Computed values

Crystal & Symmetry & Case & Method & Remark & Change in relaxed work of separation per Cu atom (bulk-to-surface segregation energy, negative if embrittling) [eV] & Relative change in relaxed work of separation with respect to the pure crystal [%] \\
\hline
Si & Fd3̄m & (111) cleavage through a layer of interstitial Cu, Cu areal density 1.95 nm⁻², i.e. 1 per 4 in-plane primitive cells, uncharged cell, interlayer spacing 2.36 Å at the cut & HSE06 on r²SCAN geometries & not checked against measurements; may depend on the slab's thickness; less certain, as the guest may lift the face's reconstruction & -1.54 & -15.7 \\